First-principles data

A kink in the step along [1-11] on the (110) surface of cubic ruthenium aluminide (space group Pm-3m) (no reconstruction, vicinal (6 5 -2) cell with kinks every 8.6 Å along the step and 8.0 Å terraces, kink holding 0.5 more Al atoms than bulk plus terraces, mean over Al with coordination number 10 at a 3.09 Å cutoff) was studied in DFT-PBEsol, where its outward displacement from the bulk position normal to the vicinal surface equals -0.02 Å and its average change from bulk in the lengths of bonds to neighboring atoms equals -0.6 %.